We ran r2SCAN molecular dynamics on one impact of a neutral 4 eV Xe atom on bare Pt(111) (incident at 45° from the normal, on a line that passes 1.61 Å from Pt at the top and 1.20 Å from Pt at the top, slab at 0 K, depths below the host's highest atom, negative above it) (remark: one trajectory, not a mean) and found that its increase in potential energy at t = 136.8 fs is 1.22 eV, its increase in potential energy at t = 172.8 fs is 1.06 eV, its increase in potential energy at t = 244.8 fs is 0.92 eV, its increase in potential energy at t = 316.8 fs is 0.68 eV, its increase in potential energy at t = 388.8 fs is 0.35 eV and its increase in potential energy at t = 460.8 fs is 0.61 eV.
We ran r2SCAN molecular dynamics on one impact of a neutral 25 eV Ar atom on (2×1)-reconstructed silicon (100) surface with one bromine atom bonded to each dimer atom (incident along the normal, on a line that passes 0.93 Å from Br 2.1 Å above the top and 0.70 Å from Si at the top, slab at 0 K, depths below the host's highest atom, negative above it) (remark: one trajectory, not a mean) and found that its increase in potential energy at t = 38.5 fs is 2.77 eV, its increase in potential energy at t = 47.4 fs is 2.21 eV, its increase in potential energy at t = 69.7 fs is 10.49 eV, its increase in potential energy at t = 97.2 fs is 6.51 eV, its increase in potential energy at t = 117.9 fs is 10.00 eV and its increase in potential energy at t = 159.9 fs is 12.81 eV.
When one impact of a neutral 25 eV He atom on clean (100) surface of tungsten (projectile launched perpendicular to the surface, aimed to miss top-layer tungsten by 0.77 Å and tungsten 1.5 Å deep by 1.23 Å, 0 K substrate, depths taken from the highest host atom, negative above it) is calculated with r2SCAN molecular dynamics (remark: one trajectory, not a mean), the increase in potential energy at t = 37.8 fs is 0.70 eV and the increase in potential energy at t = 79.7 fs is 2.13 eV.
We ran r2SCAN molecular dynamics on the recoil ejection of F from the surface of fluorinated monoclinic HfO2(001), with 7.6 bridging F per nm² (kick 25° from the outward normal at a random open azimuth to the F atom, which has 2 F-Hf bonds to the surface and is outermost, 1.06 nm² cell at 0 K, one trajectory after a recoil of 9.732 eV) (remark: the fragment may still share charge with the slab where its flight was stopped) and found that its increase in potential energy at t = 6.46 fs is 1.22 eV, its increase in potential energy at t = 12.52 fs is 2.80 eV, its increase in potential energy at t = 19.29 fs is 4.06 eV, its increase in potential energy at t = 28.14 fs is 5.09 eV, its increase in potential energy at t = 37.97 fs is 5.77 eV and its increase in potential energy at t = 47.07 fs is 6.14 eV.